DFT results

Q: What does r²SCAN give for hexagonal LaRh$_{2}$Al$_{3}$ (P6/mmm)?
A: The La 5d contribution to N(E$_{F}$) in states per eV per La atom is 0.76, the La 4f contribution to N(E$_{F}$) in states per eV per La atom is 0.070, the Rh 4d contribution to N(E$_{F}$) in states per eV per Rh atom is 0.48 and the Al 3p contribution to N(E$_{F}$) in states per eV per Al atom is 0.42.